When N substituting for O in Sc3ZnO in Pm-3m (1 in 7) is calculated with r2SCAN+rVV10, the density of states within about 0.4 eV of the Fermi level is 0.419 states/eV per atom.

We ran vdW-DF2 on SnHfS$_2$Te$_2$ in P$\bar{3}$m1 (remark: doubtful) and found that its density of states within about 0.4 eV of the Fermi level is 0.281 states/eV per atom.

We ran r2SCAN+SOC on Ga$_3$CuBa$_2$Ge$_4$ in P$\bar{4}$m2 and found that its density of states within about 0.4 eV of the Fermi level is 0.288 states/eV per atom.

We ran PBEsol on Rh$_2$MgSi in Cmcm and found that its density of states within about 0.4 eV of the Fermi level is 0.531 states/eV per atom.

When BiPt$_{16}$Sb in C2/m is calculated with PBEsol, the density of states within about 0.4 eV of the Fermi level is 1.002 states/eV per atom, the shear modulus (Hill average) is 49.82 GPa, the Young's modulus (Hill average) is 140.0 GPa, the highest zone-centre vibration of the computed cell is 184.9 cm⁻¹, the energy of mixing from Pt8Sb and Pt8Bi in the I4/mmm structure is 0.868 meV/atom and the Poisson's ratio (Hill average) is 0.405.

When neutral V$_{\mathrm{W}}$ (next to 4 Ta, 3 Ti and 1 W) in W$_2$TaTi in P$\bar{3}$m1 (calculated in a cell of 36 atoms) is calculated with r2SCAN, the density of states within about 0.4 eV of the Fermi level is 1.018 states/eV per atom.

We ran BEEF-vdW on Ru3CuAl8 in Immm and found that its density of states within about 0.4 eV of the Fermi level is 0.256 states/eV per atom.

We ran PBEsol on In$_2$Ca$_4$O in I4$_1$/amd and found that its density of states within about 0.4 eV of the Fermi level is 0.334 states/eV per atom, its shear modulus (Hill average) is 36.54 GPa, its Young's modulus (Hill average) is 87.40 GPa, its elastic constant C11 is 89.56 GPa, its elastic constant C12 is 24.13 GPa and its elastic constant C13 is 31.49 GPa.

When BaTa4O6 in P4/mmm is calculated with r2SCAN, the density of states within about 0.4 eV of the Fermi level is 0.185 states/eV per atom.

We ran r2SCAN on Ni5O8 in R-3m and found that its density of states within about 0.4 eV of the Fermi level is 0.330 states/eV per atom, its spin polarisation near the Fermi level is 9.06 % and its largest spin moment on one atom is 1.706 μB.

We ran BEEF-vdW on Co$_7$FeTi$_8$ in Fd$\bar{3}$m (far configuration) and found that its density of states within about 0.4 eV of the Fermi level is 0.958 states/eV per atom, its spin polarisation near the Fermi level is 31.15 %, its net spin moment of the cell is 12.49 μB and its largest spin moment on one atom is 1.022 μB.

When Al$_{\mathrm{Sn}}$ in SnPt$_2$Si$_2$ in P6$_3$/mmc (1 in every 8 substituted) is calculated with BEEF-vdW, the density of states within about 0.4 eV of the Fermi level is 0.320 states/eV per atom.